HSE06 on r2SCAN geometries predicts that a Zn atom (bonded to 4 O; to 5 O without the defect; 3.71 Å from the defect) at an O vacancy holding one H (charge +1; as H on metal; the missing O was bonded to 1 In, 1 Ga and 2 Zn; nearest metals Ga at 1.9 Å, In at 2.2 Å, Zn at 2.3 Å, Zn at 2.5 Å and Zn at 3.6 Å) in amorphous InGaZnO4 (cooled at 270 K/ps) (remark: such values missed their lab check; a learned potential made the glass; includes a lasting rearrangement of the glass) has a ⁶⁷Zn NQCC (C_Q) of 21.4 MHz.